{"formula": "clean W(110)", "case": "reaction MoO2Br2 → MoO2Br* + Br* at a full inhibitor layer of butanethiol (bound by BuSH → C4H9S* + ½ H2; 6.1 per nm²), supercell area of 1.48 nm²", "xc": "r2SCAN+rVV10", "remark": "not checked against measurements; the inhibitors move aside, over an unknown barrier; the top may be a constrained point on the way into the layer", "apparent barrier (transition state vs. separated reactants) [eV]": 1.84, "ΔE_TS, inhibited minus uninhibited surface, each at its best site [eV]": 7.40}
{"formula": "amorphous SiO2 with 4.1 OH/nm²", "case": "reaction OH* + Si(OH)(OtBu)3 → C12H27O4Si* + H2O (Si(OH)(OtBu)3 = tris(tert-butoxy)(hydroxy)silane) at a full inhibitor layer of (dimethylamino)trimethylsilane (bound by SiMe3(NMe2) + H* → SiC3H9* + C2H7N; 2.8 per nm²), supercell area of 1.45 nm²", "xc": "r2SCAN+rVV10", "remark": "not checked against measurements; one patch of a glass that a learned potential made; the slab has a lower form", "apparent barrier (transition state vs. separated reactants) [eV]": 2.05, "transition-state energy relative to the adsorbed state [eV]": 2.79, "ΔE_TS, inhibited minus uninhibited surface, each at its best site [eV]": 2.10, "ΔE_rxn (separated reactants → separated products) [eV]": 1.90}
{"formula": "bare Cu(111)", "case": "reaction Hf(OiPr)4 → C12H27HfO4* + H* (by C-H scission; Hf(OiPr)4 = tetraisopropoxohafnium) at a full inhibitor layer of acetic acid (bound by AcOH → C2H3O2* + ½ H2; 6.7 per nm²), 1.48 nm² cell, gas at 10 Pa", "xc": "transition-state theory on rev-vdW-DF2//r2SCAN+rVV10", "remark": "not checked against measurements; a product has no bond to the surface, and might desorb; assumes that the H is carried off; the inhibitors move aside, over an unknown barrier; with estimated vibrations", "log₁₀ of the net reaction rate per surface site (s⁻¹) at 150 °C, side reactions ignored": -29.5, "log₁₀ of the net reaction rate per surface site (s⁻¹) at 250 °C, side reactions ignored": -24.6, "log₁₀ of the net reaction rate per surface site (s⁻¹) at 350 °C, side reactions ignored": -21.2}
{"formula": "uncovered cubic TaN(100) in a distorted form", "case": "trichloro(cyclopentadienyl)hafnium adsorbed, supercell area of 1.54 nm²", "xc": "transition-state theory on rev-vdW-DF2//r2SCAN+rVV10", "remark": "not checked against measurements; a structure isn't fully relaxed; its electronic state is in doubt; the ideal slab's distortion is peculiar to this cell", "activation energy of non-dissociative desorption at 250 °C (Arrhenius) [eV]": 3.03, "log10 of the molecular desorption rate constant in s⁻¹ at 150 °C": -16.7, "log10 of the molecular desorption rate constant in s⁻¹ at 250 °C": -9.8, "log10 of the molecular desorption rate constant in s⁻¹ at 350 °C": -5.1, "log10 of the molecular desorption rate constant in s⁻¹ at 450 °C": -1.7}
{"formula": "hydroxylated monoclinic HfO2(-111) slab with a terminal OH density of 2.3 nm⁻² and a bridging OH density of 2.3 nm⁻²", "case": "reaction O-H* + HfCl4 → O-HfCl3* + HCl at a full inhibitor layer of butanethiol (bound by BuSH + OH* → C4H9S* + H2O; 3.8 per nm²), supercell area of 1.31 nm²", "xc": "rev-vdW-DF2//r2SCAN+rVV10", "remark": "not checked against measurements; other bonds change too", "ΔE_rxn (separated reactants → separated products) [eV]": 0.02}
{"formula": "clean Mo(110)", "case": "reaction Si(OH)(OtBu)3 → Si(OH)(OtBu)2* + OtBu* (Si(OH)(OtBu)3 = tris(tert-butoxy)(hydroxy)silane) at a full inhibitor layer of aniline (bound by aniline → C6H6N* + ½ H2; 2.6 per nm²), less one molecule per cell,, supercell area 1.54 nm², p_gas = 10 Pa", "xc": "transition-state theory on r2SCAN+rVV10", "remark": "not checked against measurements; the product can fall back, so it assumes a further step that takes 1 s; with estimated vibrations", "log₁₀ of the net reaction rate per surface site (s⁻¹) at 150 °C, side reactions ignored": -17.1, "log₁₀ of the net reaction rate per surface site (s⁻¹) at 250 °C, side reactions ignored": -15.4, "log₁₀ of the net reaction rate per surface site (s⁻¹) at 350 °C, side reactions ignored": -15.5}
{"formula": "Ru(0001) surface covered by a quarter monolayer of oxygen on hcp sites in a (2×2) pattern", "case": "reaction HfCl4 → HfCl3* + Cl* at a full inhibitor layer of aniline (bound by aniline → C6H6N* + ½ H2; 4.0 per nm²), supercell area of 1.76 nm²", "xc": "rev-vdW-DF2//r2SCAN+rVV10", "remark": "not checked against measurements; includes a rearrangement of the surface; other bonds change too; the inhibitors move aside, over an unknown barrier", "reaction energy before product desorption, relative to the separated reactants [eV]": -0.56}
{"formula": "dimerized (100) face of Si0.5Ge0.5 (2×1 reconstruction, every dimer atom singly H-terminated)", "case": "reaction Ge-H* + MoF6 → Ge-F* + MoHF5, supercell area of 1.22 nm²", "xc": "r2SCAN+rVV10", "remark": "one random arrangement of the alloy", "d_TS(Ge–F) of the bond formed in the reaction [Å]": 2.14, "d_TS(Mo–H) of the bond formed in the reaction [Å]": 1.79, "d_TS(Ge–H) of the bond cleaved in the reaction [Å]": 1.71, "lower bound for the imaginary normal-mode frequency of the first-order saddle point [1/cm]": 96}
{"formula": "clean (100) surface of TiN", "case": "trihydrido(trimethylamine)aluminium adsorbed on a full inhibitor layer of aniline (bound by aniline → C6H6N* + ½ H2; 4.5 per nm²), supercell area 1.78 nm², p_gas = 10 Pa", "xc": "transition-state theory on r2SCAN+rVV10", "remark": "not checked against measurements; its electronic state is in doubt; with estimated vibrations", "lg θ_eq for molecular adsorption at 250 °C, with no reactions considered": -9.8}
{"formula": "wurtzite-type CoO(0001) surface with a bridging OH coverage of 5.7 nm⁻² (model of the native oxide of Co)", "case": "reaction O-[C6H11]* + Ru(EtCp)2 → O-Ru(EtCp)* + [C6H11]EtCp* (Ru(EtCp)2 = bis(ethylcyclopentadienyl)ruthenium) at a full inhibitor layer of 3-hexyne (bound by hexyne + H* → C6H11*; 2.8 per nm²), less one molecule per cell,, supercell area of 1.40 nm²", "xc": "r2SCAN+rVV10", "remark": "an unconfirmed saddle", "reacting C–C distance in the transition state [Å]": 1.83, "length of the reacting Ru–O bond in the transition-state structure [Å]": 3.16, "length of the reacting C–O bond in the transition-state structure [Å]": 1.34, "reacting ruthenium–carbon distance at the transition state, shortest of 5 [Å]": 2.15, "reacting Ru-C distance at the transition state, longest of 5 [Å]": 2.35}
{"formula": "model ruthenium native oxide, disordered RuO2 on Ru(0001), OH density 3.8 per nm²", "case": "reaction hexyne → C6H10* (in which the surface's O-H bond parts; hexyne = 3-hexyne), supercell area of 1.57 nm²", "xc": "r2SCAN+rVV10", "remark": "this method missed its lab check on barriers; one patch of a glass that a learned potential made; the saddle covers only part of the step", "transition-state energy relative to the adsorbed state [eV]": 1.16, "apparent barrier (transition state vs. separated reactants) [eV]": -0.24}
{"formula": "amorphous Si3N4, surface groups: 4.3 NH2/nm² + 4.3 NH/nm²", "case": "reaction C2H2N3* + H2O → triazole + OH* at a full inhibitor layer of 1,2,4-triazole (bound by triazole + NH2* → C2H2N3* + NH3; 3.4 per nm²), supercell area of 1.16 nm²", "xc": "r2SCAN+rVV10", "remark": "its edge-sharing tetrahedra may be unusually reactive; one patch of a glass that a learned potential made; the slab has a lower form", "length of the new H-N bond in the product [Å]": 1.02, "length of the new O-Si bond in the product [Å]": 1.65}
{"formula": "Cl-passivated Si(100)-2×1 surface (one Cl per dimer atom) relative to amorphous SiO2 with 4.1 OH groups per nm²", "case": "initial uptake of tricarbonyl(trimethylenemethane)ruthenium with no inhibitor, precursor gas at 10 Pa", "xc": "transition-state theory on optB88-vdW//r2SCAN+rVV10 (no better than guessing on published processes)", "remark": "r2SCAN+rVV10 missed its lab check on sticking probabilities; first steps on ideal surfaces, not a film's selectivity; one patch of a glass that a learned potential made; the limits are for a further step that takes 1 s or no time; the reference surface relaxed to a lower form; the slab has a lower form; this approach missed its lab check on selectivity", "log10 relative uptake rate (Cl-terminated Si vs. SiO2, 250 °C, lower limit)": -11.2, "log10 relative uptake rate (Cl-terminated Si vs. SiO2, 350 °C, lower limit)": -8.9, "upper bound on log10 of the ratio of the uptake rate on Cl-terminated Si to that on SiO2 at 250 °C": -8.9, "upper bound on log10 of the ratio of the uptake rate on Cl-terminated Si to that on SiO2 at 350 °C": -5.0}
{"formula": "Si(100)-(2×1), with one H on each dimer atom, carrying the product of Si-H* + Ru(cymene)(chd) → Si-Ru(cymene)(chd·H)*", "case": "reaction Ru(cymene)(chd·H)* + H2 → Ru(chd·H)(H2)* + cymene (with further changes of bonds), supercell area of 1.18 nm²", "xc": "HSE06-D3(BJ)//r2SCAN+rVV10", "remark": "not checked against measurements; other bonds change too; the precursor's own reaction is doubtful", "ΔE_rxn (separated reactants → separated products) [eV]": 0.23}
{"formula": "hydroxyl-covered wurtzite ZnO(0001) (bridging OH coverage 5.6 nm⁻²)", "case": "MoO2Cl2 adsorbed on a full inhibitor layer of aniline (bound by aniline + OH* → C6H6N* + H2O; 4.9 per nm²), supercell area 1.44 nm², p_gas = 10 Pa", "xc": "transition-state theory on rev-vdW-DF2//r2SCAN+rVV10", "remark": "not checked against measurements; the polar slab has an unscreened field; with estimated vibrations", "lg θ_eq for molecular adsorption at 400 °C, with no reactions considered": -11.1}